Task: estimate the HSE12 result for a sheet of BSe (R-3m) (2 layers).
Answer: absorptance of the freestanding film at 589 nm 0.000 % and absorptance of the freestanding film at 193 nm 29.27 %

Task: estimate the r2SCAN+rVV10 result for a sheet of WReS2Se2 (Cm) (2 layers).
Answer: absorptance of the freestanding film at 589 nm 8.423 % and absorptance of the freestanding film at 193 nm 25.49 %